Compound, Symmetry, Case, Theory, Remark, Heat of formation [eV per atom], experiment
CdGeTe2, I4/mcm, -, rev-vdW-DF2, -, 0.01, -
HfMoV2O8, P2, -, DFT-r2SCAN, doubtful: it includes the strain energy of another functional's geometry, -2.75, -
4H-SiC, No. 186, started as P63mc, DFT-PBE, -, -0.27, formation enthalpy -66.6 kJ/mol (4H)
tetragonal As3 Cd2 K5, No. 139, -, DFT (LDA), -, -0.34, -
cubic Al1 O3 Sc1, No. 221, -, DFT (LDA), -, -3.31, -
monoclinic Cd1 Ge2 N4 Sn1, No. 8, -, vdW-DF, doubtful: it includes the strain energy of another functional's geometry, 0.24, -
monoclinic Pt4 S5 Se3, No. 8, -, DFT-PBEsol, -, -0.41, -
monoclinic C2 Ge1 Sn3, No. 8, -, DFT-r2SCAN, -, 0.70, -
Co3Fe, P-6m2, -, RPBE, doubtful: it includes the strain energy of another functional's geometry, 0.06, -
orthorhombic C4 Hf2 Nb1 Ta1, No. 47, -, DFT-r2SCAN, -, 0.02, -
rhombohedral In1 N5 Sc4, No. 166, -, DFT-PBEsol, -, -1.65, -
tetragonal Mn1 Pd2 Sb4 Sm2, No. 139, -, DFT-PBE, -, -0.67, -
monoclinic Ge5 Si5 Sn2, No. 6, -, DFT-PBE, doubtful: it includes the strain energy of another functional's geometry, 0.10, -
tetragonal Er4 Mn1 Sb2, No. 87, -, DFT-PBE, -, -0.53, -
orthorhombic Ni1 Pd1 Si2, No. 25, -, DFT-PBE, -, -0.44, -
Fe3Si, Fm-3m, -, PET-OMat-S (machine-learned potential), -, -0.31, formation enthalpy -93.72 kJ/mol
NaAgO, P4/mmm, -, DFT-PBE, -, -0.71, -
trigonal C3 Sn2 Ta3 Ti2, No. 156, -, PET-OMat-S (machine-learned potential), -, 0.43, -
trigonal Hg6 S3 Se1 Te2, No. 157, -, DFT-PBEsol, doubtful: it includes the strain energy of another functional's geometry, -0.12, -
ZrCo3B2, P6/mmm, -, optB88-vdW, doubtful: it includes the strain energy of another functional's geometry, -0.57, -
Ga2TeS, P4/mmm, -, DFT-PBE, -, -0.31, -
tetragonal S1 Se3 Sn4, No. 123, -, DFT (LDA), -, -0.45, -
AlSc2N3, P-3m1, -, PET-MAD-S 1.6+D3(BJ) (machine-learned potential), -, -2.01, -
HfGeSi4N8, Pm, -, PET-OMAD-S (machine-learned potential), -, -1.04, -
rhombohedral Li2 Nb1 O6 Ta1, No. 148, R-3 order with 0% unlike pairs, SevenNet-l3i5 (machine-learned potential), -, -2.57, -
tetragonal Fe1 Mn1 Ni2, No. 123, -, DFT-PBEsol, not the ground state, 0.02, -
cubic C1 Sn1 W3, No. 221, -, vdW-DF2, doubtful: it includes the strain energy of another functional's geometry, 0.67, -
monoclinic Ge5 Sn3, No. 8, -, DFT-r2SCAN, doubtful: it includes the strain energy of another functional's geometry, 0.07, -
Sn2GeSiO8, Pmmm, -, DFT-r2SCAN, -, -1.96, -
RuSe2, Pnnm, -, revTPSS, doubtful: it includes the strain energy of another functional's geometry, -0.38, "RuSe2 (Pa-3): formation enthalpy -0.6056 eV/atom (298.15 K, weighted average of second- and third-law evaluations, selenium vapour pressure)"
trigonal In4 S1 Se3, No. 156, -, r2SCAN+D3(BJ), -, -0.69, -
monoclinic Br1 Cs2 I1 O6, No. 8, -, LAK, doubtful: it includes the strain energy of another functional's geometry, -1.02, -